Calculated properties

One impact of a neutral 25 eV H atom on rearranged amorphous Si3N4 with F and NH (incident along the normal, aimed at a point 0.1 Å from the highest Si atom, on a line that passes 0.69 Å from F 0.6 Å above the top and 0.10 Å from Si 0.8 Å below the top, slab at 0 K, depths below the host's highest atom, negative above it) was studied in r²SCAN molecular dynamics (remark: one trajectory, not a mean; a learned potential made the glass), where its distance of the incident particle from the nearest target atom 6.1 fs into the simulation equals 0.95 Å, its distance of the incident particle from the nearest target atom 7.1 fs into the simulation equals 1.05 Å, its distance of the incident particle from the nearest target atom 9.1 fs into the simulation equals 1.45 Å, its distance of the incident particle from the nearest target atom 11.8 fs into the simulation equals 0.77 Å, its distance of the incident particle from the nearest target atom 14.9 fs into the simulation equals 1.66 Å and its distance of the incident particle from the nearest target atom 16.9 fs into the simulation equals 2.73 Å.

Within r²SCAN molecular dynamics, one impact of a neutral 50 eV Ar atom on H-terminated Si(111) with 7.8 H per nm² replaced by F (incident along the normal, aimed at a point 0.1 Å from the highest Si atom, on a line that passes 0.10 Å from F 1.6 Å above the top and 0.10 Å from Si at the top, slab at 0 K, depths below the host's highest atom, negative above it) (remark: one trajectory, not a mean) is found to have a distance of the incident particle from the nearest target atom 44.5 fs into the simulation of 3.23 Å, a distance of the incident particle from the nearest target atom 69.6 fs into the simulation of 2.70 Å, a distance of the incident particle from the nearest target atom 99.3 fs into the simulation of 2.46 Å, a distance of the incident particle from the nearest target atom 136.9 fs into the simulation of 2.80 Å, a distance of the incident particle from the nearest target atom 206.4 fs into the simulation of 3.10 Å and a distance of the incident particle from the nearest target atom 241 fs into the simulation of 3.33 Å.

One impact of a neutral 5 eV Cl atom on amorphous SiO2 with free OH at a surface density of 1.4 groups/nm² (incident along the normal, aimed at a point 0.1 Å from the highest Si atom, on a line that passes 1.28 Å from O at the top and 1.96 Å from H 0.1 Å above the top, slab at 0 K, depths below the host's highest atom, negative above it) was studied in r²SCAN molecular dynamics (remark: one trajectory, not a mean; a learned potential made the glass), where its distance of the incident particle from the nearest target atom 1.3 fs into the simulation equals 3.34 Å, its distance of the incident particle from the nearest target atom 13.3 fs into the simulation equals 2.76 Å, its distance of the incident particle from the nearest target atom 25.3 fs into the simulation equals 2.21 Å, its distance of the incident particle from the nearest target atom 38.8 fs into the simulation equals 1.95 Å, its distance of the incident particle from the nearest target atom 50.8 fs into the simulation equals 1.91 Å and its distance of the incident particle from the nearest target atom 77.8 fs into the simulation equals 2.28 Å.

One impact of a neutral 25 eV F atom on bare Cu(111) (incident along the normal, on a line that passes 0.71 Å from Cu at the top and 1.90 Å from Cu at the top, slab at 0 K, depths below the host's highest atom, negative above it) was studied in r²SCAN molecular dynamics (remark: one trajectory, not a mean), where its distance of the incident particle from the nearest target atom 0.5 fs into the simulation equals 2.85 Å, its distance of the incident particle from the nearest target atom 4.3 fs into the simulation equals 2.25 Å, its distance of the incident particle from the nearest target atom 8 fs into the simulation equals 1.66 Å, its distance of the incident particle from the nearest target atom 12.1 fs into the simulation equals 1.19 Å, its distance of the incident particle from the nearest target atom 12.8 fs into the simulation equals 1.17 Å and its distance of the incident particle from the nearest target atom 17.7 fs into the simulation equals 1.61 Å.